Calculated properties

Compound & Case & Method & Remark & Result \\
\hline
H$_{2}$* → 2 H* on Cp-precovered Mo(110) (1.7 Cp/nm²) & cell cross-section 1.75 nm^2 & optB88-vdW//rev-vdW-DF2 & the same calculation in rev-vdW-DF2 missed its lab check on clean surfaces' barriers & activation barrier from the adsorbed reactant 0.08 eV; reverse activation barrier from the separately adsorbed products 1.04 eV; energy of the transition state relative to the gas-phase reactant -0.25 eV \\
CH$_{3}$CNCH$_{3}$* dissociation to CH$_{3}$NCCH$_{2}$* + H* at the (10-11) surface of ruthenium & - & optB88-vdW//rev-vdW-DF2 & the same calculation in rev-vdW-DF2 missed its lab check & activation barrier from the adsorbed reactant 0.51 eV \\